PBEsol run on orthorhombic AuLa₂Mg₄Pd [Amm2, orthorhombic] finished: electronic density of states near the Fermi level (within about 0.4 eV) = 0.617 states/eV per atom